Formula	Symmetry	System	Functional	Remark	Result
Cd6S5Se	#1	chlorine incorporated on the sulfur sublattice (Cl_S) (site 2 of 3), site fraction 1/15	HSE	doubtful: it includes the strain energy of another functional's geometry	substitution energy E_sub 0.7 eV
ScRh2Pt	#123	titanium incorporated on the scandium sublattice (Ti_Sc), site fraction 1/8	r²SCAN	-	DOS within ~0.4 eV of EF 0.800 states/eV per atom
Zr2PdAl3	#166	hafnium incorporated on the zirconium sublattice (Hf_Zr), site fraction 1/8	r²SCAN	-	substitution energy E_sub 0.2 eV
Ba3Pt7Ga2	#12	aluminum incorporated on the platinum sublattice (Al_Pt) (6-fold site), site fraction 1/21	SevenNet-l3i5 (machine-learned potential)	-	substitution energy E_sub 0.1 eV
YCuP	#187	(11-20) facet, 5.8 Å thick layer	GGA-PBEsol	-	DOS within ~0.2 eV of EF 0.560 states/eV per atom
HfRuNiSi2	#119	-	HSE	-	DOS within ~0.2 eV of EF 0.323 states/eV per atom
Pt2NiGa	#123	neutral platinum monovacancy (V_Pt), 32-atom cell, chemical potentials of the pure elements	MACE-MPA-0 (machine-learned potential)	-	energy of formation 1.4 eV
Ti2Nb2C3N	R-3m	Mn substituting for Ti, 1 in 8	r²SCAN	-	DOS within ~0.4 eV of EF 0.325 states/eV per atom